Calculated properties

Task: estimate the transition-state theory on r²SCAN+rVV10 result for the reaction HfCp2Me2 → C12H15Hf* + H* (by C-H scission; HfCp2Me2 = bis(cyclopentadienyl)dimethylhafnium) at a full inhibitor layer of (dimethylamino)trimethylsilane (bound by SiMe3(NMe2) → SiC5H14N* + ½ H2; 1.9 per nm²) on pristine Ru(0001) (1.57 nm² cell, gas at 10 Pa) (remark: not checked against measurements; the inhibitors move aside, over an unknown barrier; with estimated vibrations).
Answer: Arrhenius activation energy of the reaction from the adsorbed state (250 °C) 0.22 eV, log10 of the prefactor of the reaction from the adsorbed state in s⁻¹ (250 °C) 10.6, log10 of the rate constant of the reaction from the adsorbed state in s⁻¹ (250 °C) 8.5, log10 of the reverse rate constant in s⁻¹ (250 °C) 2.8 and log10 of the reaction probability per collision (250 °C) -4.4

Q: What does transition-state theory on rev-vdW-DF2//r²SCAN+rVV10 give for the reaction WOCl4 → WOCl4* (between the inhibitors) at a full inhibitor layer of butanethiol (bound by BuSH → C4H9S* + ½ H2; 6.1 per nm²), less one molecule per cell, on bare W(110) (1.48 nm² cell, gas at 10 Pa) (remark: not checked against measurements; a lower path may exist; from a constrained structure, not a true saddle; its electronic state is in doubt; the adsorbed precursor is ionized, so this holds only at about one per cell; the inhibitors move aside, over an unknown barrier; the reference layer relaxed to a lower form; the top may be a constrained point on the way into the layer; with estimated vibrations)?
A: The Arrhenius activation energy of the reaction from the adsorbed state (400 °C) is 0.23 eV and the log10 of the rate constant of the reaction from the adsorbed state in s⁻¹ (400 °C) is 10.5.